Computed values

| formula | space group | system | theory | remark | top zone-centre optical mode [cm-1] |
|---|---|---|---|---|---|
| CdAuP | P63/mmc | - | MACE-MPA-0 (machine-learned potential) | without LO-TO splitting | 217 |
| trigonal intermetallic SrScAg<sub>2</sub>Ga<sub>2</sub> | P-3m1, No. 164 | - | PBEsol | without LO-TO splitting | 211 |
| rhombohedral intermetallic CoPtFe<sub>5</sub> | R3m, No. 160 | - | MACE-MPA-0 (machine-learned potential) | without LO-TO splitting | 201 |
| SrPdIrAl5 | Imm2 | - | PET-OMat-S (machine-learned potential) | without LO-TO splitting | 429 |
| trigonal In<sub>5</sub>AlP<sub>4</sub>Bi<sub>2</sub> | P3m1, No. 156 | - | SevenNet-l3i5 (machine-learned potential) | without LO-TO splitting | 406 |
| rhombohedral barium palladium telluride Ba<sub>2</sub>PdTe | R-3m, No. 166 | - | PBEsol | without LO-TO splitting | 113 |
| tetragonal calcium iridium oxide Ca<sub>2</sub>IrO<sub>4</sub> | I4/mmm, No. 139 | - | SevenNet-l3i5 (machine-learned potential) | without LO-TO splitting | 776 |
| IrCo2PdGa4 | R-3m | - | MACE-MPA-0 (machine-learned potential) | without LO-TO splitting | 191 |
| tetragonal intermetallic Ti<sub>5</sub>Au | P4/mmm, No. 123 | - | PBEsol | without LO-TO splitting | 266 |
| RaSrCaFeO6 | F-43m | - | PBEsol | without LO-TO splitting | 707 |
| rhombohedral CdZnSeTe | R3m, No. 160 | - | PET-OMat-S+D3(BJ) (machine-learned potential) | without LO-TO splitting | 184 |
| hexagonal intermetallic MoAl<sub>2</sub> | P6<sub>4</sub>22, No. 181 | - | PBEsol | without LO-TO splitting | 366 |
| tetragonal lanthanum platinum silicide La<sub>2</sub>Pt<sub>5</sub>Si<sub>2</sub> | P4/mmm, No. 123 | - | PBEsol | without LO-TO splitting | 349 |
| tetragonal intermetallic Pt<sub>4</sub>Ag<sub>3</sub> | I4/mmm, No. 139 | - | SevenNet-l3i5 (machine-learned potential) | without LO-TO splitting | 158 |
| Fe2InSi | P4/mmm | - | PBEsol | without LO-TO splitting | 342 |
| orthorhombic Zr<sub>3</sub>NbCN<sub>3</sub> | Amm2, No. 38 | - | PBEsol | without LO-TO splitting | 636 |
| orthorhombic platinum nickel silicide PtNi<sub>5</sub>Si<sub>6</sub> | Pmm2, No. 25 | - | PBEsol | without LO-TO splitting | 423 |
| monoclinic intermetallic Ni<sub>4</sub>IrCu<sub>2</sub> | C2/m, No. 12 | - | HSE06 | without LO-TO splitting | 274 |
| tetragonal intermetallic ZrPt<sub>6</sub>Ag | P4/mmm, No. 123 | - | PET-OMat-S (machine-learned potential) | without LO-TO splitting | 192 |
| Ca3W2O7 | I4/mmm | - | CHGNet 0.3.0 (machine-learned potential) | without LO-TO splitting | 595 |
| tetragonal sodium lanthanum zirconium oxide NaLaZr<sub>2</sub>O<sub>6</sub> | P4/mmm, No. 123 | - | MACE-MPA-0 (machine-learned potential) | without LO-TO splitting | 772 |
| tetragonal CdZn<sub>4</sub>SSe<sub>4</sub> | I-4m2, No. 119 | - | Stillinger-Weber (force field) | without LO-TO splitting | 426 |
| rhombohedral Cd<sub>3</sub>Mg<sub>2</sub>Se<sub>4</sub>Te | R3m, No. 160 | - | PBEsol | without LO-TO splitting | 289 |
| trigonal Mo<sub>2</sub>S<sub>2</sub>SeTe | P3m1, No. 156 | - | rev-vdW-DF2 | without LO-TO splitting | 420 |
| cubic BaPbGe<sub>2</sub>O<sub>6</sub> | Fm-3m, No. 225 | - | MACE-MPA-0 (machine-learned potential) | without LO-TO splitting | 624 |
| trigonal magnesium lead chloride Mg<sub>2</sub>PbCl<sub>6</sub> | P-31m, No. 162 | - | PBEsol | without LO-TO splitting | 288 |
| monoclinic Zn<sub>3</sub>Sn<sub>3</sub>Se<sub>5</sub>Te | C2/m, No. 12 | - | PET-OMAD-S (machine-learned potential) | without LO-TO splitting | 168 |
| trigonal molybdenum zirconium tin selenide MoZrSnSe<sub>6</sub> | P312, No. 149 | - | rev-vdW-DF2 | without LO-TO splitting | 233 |
| orthorhombic intermetallic Sc<sub>2</sub>Co<sub>2</sub>Al | Immm, No. 71 | - | PET-OMat-S (machine-learned potential) | without LO-TO splitting | 348 |
| tetragonal intermetallic LiCu<sub>8</sub> | I4/mmm, No. 139 | - | PBEsol | without LO-TO splitting | 436 |
| MgZn3STe3 | R3m | - | PBEsol | without LO-TO splitting | 315 |
| TaNbAs2 | Imm2 | +2.4% biaxial strain in the (001) plane | PBEsol | without LO-TO splitting | 261 |